DFT results

hydroxylated monoclinic HfO2(-111), with 2.3 terminal OH and 2.3 bridging OH per nm², I atom (bonded to Hf of the surface) of intact adsorbed SiI4, coverage 0.76 per nm² by PBEsol ΔSCF on r²SCAN+rVV10 geometries (remark: its lab check passed, but had no case like this; partly dissociated, with a bond stretched by over 18%; at best metastable, as a reacted form is lower) => I 3d5/2 binding energy (referenced to the vacuum level of the adsorbate-free surface, calibrated to one measured line) 624.09 eV